Compound  Case  Functional  Shortest Nb-Ru distance from the solute [Å]  Bader charge of the Nb solute [e]  Voronoi volume of the Nb solute [Å³]
Nb atom at the [1-100]-axis symmetric tilt grain boundary on the (11-22) plane of hcp Ru  most favorable segregation site, 1 solute per 0.95 nm²  r2SCAN  2.67  1.32  14.8